crystal & space group & system & theory & remark & formation energy E$_f$ [eV] \\
\hline
Sc6Ag5Cu & Immm & neutral Sc vacancy (next to 6 Ag, 2 Cu and 6 Sc), 24-atom cell, from the pure elements & N12 & doubtful: it includes the strain energy of another functional's geometry & 1.64 \\
Ti$_2$Ta$_4$Nb & P$\bar{1}$ & Ta$_{\mathrm{Ti}}$[0] center, 35-atom supercell, referenced to the pure elements & DFT-PBEsol & - & -0.01 \\